Computed values

DFT-r2SCAN run on Bi2Ca2O7 (Imma), Ti_Bi (site 2 of 2), 1 in every 8 substituted finished: substitution energy E_sub = -5.75 eV
OFR2 run on Ir3Si (I4/mcm), In_Ir (13-fold site), 1 in every 24 substituted (remark: doubtful: it includes the strain energy of another functional's geometry) finished: substitution energy E_sub = 1.12 eV
MS0 run on Al3Nb2Pd (P63/mmc), Ti_Nb, 1 in every 12 substituted (remark: doubtful: it includes the strain energy of another functional's geometry) finished: substitution energy E_sub = 0.13 eV
DFT-HSE06 run on fergusonite YNbO4 (C2/c), Bi substituting for Y, 1 in 4 (remark: doubtful: it includes the strain energy of another functional's geometry) finished: substitution energy E_sub = 7.24 eV